Computed values

crystal	symmetry	theory	remark	energy of mixing from NaLaIn2Cl6 and NaLaLi2Cl6 in the R3 structure [meV/atom]
NaLaLiInCl6	R3, no. 146	r2SCAN0+SOC	doubtful: the cell and its end members may not have kept one structure	33.29